Q: What does r²SCAN, harmonic give for ZnTi3N2 in P63/mmc?
A: The 1D u_rms(Zn) at 298 K (r2SCAN) is 0.107 Å.